Computed values

A zinc atom occupying a molybdenum lattice site in molybdenite (MoS<sub>2</sub>) [P6<sub>3</sub>/mmc, No. 194] (1 of 18 replaced) was studied in r2SCAN+rVV10, where its substitution energy equals 5.35 eV. A sulfur atom occupying an arsenic lattice site (next to 4 In) in In<sub>6</sub>GaP<sub>4</sub>As<sub>3</sub> [Cm, No. 8] (1 of 9 replaced) was studied in PET-OMAD-S (machine-learned potential), where its substitution energy equals -0.63 eV. Within r²SCAN, a boron atom occupying a silicon lattice site in TiSiC<sub>2</sub> [P3m1, No. 156] (1 of 9 replaced) is found to have a substitution energy of 3.29 eV. Zr substituting for Hf in HfRhNiZn [I-4m2] (1 in 8) was studied in BLYP (remark: doubtful: it includes the strain energy of another functional's geometry), where its substitution energy equals 0.11 eV. Within r2SCAN+SOC, a magnesium atom occupying an indium lattice site (site 7 of 7) in In<sub>7</sub>AlSb<sub>8</sub> [P1, No. 1] (1 of 14 replaced) (remark: doubtful: it includes the strain energy of another functional's geometry) is found to have a substitution energy of -0.13 eV. Within GGA-PBEsol, an arsenic atom occupying a phosphorus lattice site in Cd<sub>3</sub>PI<sub>3</sub> [Pm, No. 6] (1 of 4 replaced) is found to have a substitution energy of 0.04 eV. A gallium atom occupying an aluminum lattice site in Heusler TiCu<sub>2</sub>Al (1 of 8 replaced) was studied in HSE, where its substitution energy equals 0.18 eV. A tantalum atom occupying a chromium lattice site (site 3 of 3) in Ba<sub>5</sub>Cr<sub>5</sub>O<sub>14</sub> [P-3m1, No. 164] (1 of 5 replaced) was studied in r2SCAN+rVV10 (remark: not the ground state), where its substitution energy equals -2.83 eV.